DFT results

1. BaVOF4 [Pca21]: r2SCAN+U E_form -3.51 eV per atom
2. Ba8As5Se [I-4, tetragonal]: r2SCAN+rVV10 E_form -1.51 eV per atom
3. IrNi5V2 [Pbam, orthorhombic]: r²SCAN E_form -0.25 eV per atom
4. Mg2Ag3 [C2/m]: r²SCAN E_form -0.16 eV per atom
5. ZnCu4Mg [F-43m, cubic]: r²SCAN E_form -0.06 eV per atom
6. ZnCo5Ge3 [P63/mcm, hexagonal]: r²SCAN E_form 0.02 eV per atom
7. TaAl3Sr3Si2O14 [P321, trigonal]: r²SCAN E_form -3.32 eV per atom
8. Sr7Ge6 [Pnma]: r²SCAN E_form -0.70 eV per atom
9. CaZrGeO5 [P-1]: r²SCAN E_form -2.98 eV per atom
10. AlAgSr [Pnma, orthorhombic]: r²SCAN E_form -0.27 eV per atom
11. Pa2Tl3RbSe6 [C2/m, monoclinic]: r2SCAN+rVV10 E_form -1.17 eV per atom
12. Ca3(BO3)P [P63/mmc]: r²SCAN E_form -2.60 eV per atom
13. Zr2HfSc2 [Cmcm, orthorhombic]: r²SCAN E_form 0.07 eV per atom
14. Sn4InPd15 [P4/mmm, tetragonal]: r²SCAN E_form -0.49 eV per atom
15. AuCeFrSe3 [Cmcm, orthorhombic]: r2SCAN+rVV10 E_form -1.40 eV per atom
16. Al3Ti4Sc2N3 [C2/c, monoclinic]: r²SCAN E_form -1.30 eV per atom
17. Au2BaSiTe4 [I-42m, tetragonal]: r2SCAN+rVV10 E_form -0.50 eV per atom
18. Mo5Ta [Cmmm, orthorhombic]: r²SCAN E_form -0.09 eV per atom
19. MnAu5Bi [P4/mmm]: r²SCAN E_form -0.07 eV per atom
20. NaMnI3 [P21/m]: r2SCAN+U+rVV10 E_form -1.06 eV per atom
21. Pd5MgSi2 [Immm, orthorhombic]: r²SCAN E_form -0.59 eV per atom
22. Pt5NaGe2 [Immm, orthorhombic]: r²SCAN E_form -0.45 eV per atom
23. HgGeSe [Pmn21, orthorhombic]: r2SCAN+rVV10 E_form -0.09 eV per atom
24. Pt4TiHf2Sb4 [I-42m, tetragonal]: r²SCAN E_form -0.93 eV per atom